Calculated properties

compound, space group, functional, remark, top zone-centre optical mode [cm⁻¹]
CrPt5, P4/mmm, GGA-PBEsol, without LO-TO splitting, 274
La2CoRhO6, R-3, PET-OMat-S (machine-learned potential), without LO-TO splitting, 543
SrZnSn2, P21/m, PET-MAD-S 1.6 (machine-learned potential), without LO-TO splitting, 201
Ti2NbMoC4, R-3m, GGA-PBEsol, without LO-TO splitting, 708
CaRh2GeP, I4mm, GGA-PBEsol, without LO-TO splitting, 370
Mg3Sc4Hf, P4/mmm, GGA-PBEsol, without LO-TO splitting, 260
Ta3GeSi5, C2, SevenNet-l3i5 (machine-learned potential), without LO-TO splitting, 375
Ba2MgSeO6, Fm-3m, GGA-PBEsol, without LO-TO splitting, 664
SrAg2Zn, R3m, GGA-PBEsol, without LO-TO splitting, 173
VCr2Mn, I4/mmm, GGA-PBEsol, without LO-TO splitting, 356
PdCuAsO, P4/nmm, GGA-PBEsol, without LO-TO splitting, 521
Ti2VIr3, P4/mmm, GGA-PBEsol, without LO-TO splitting, 291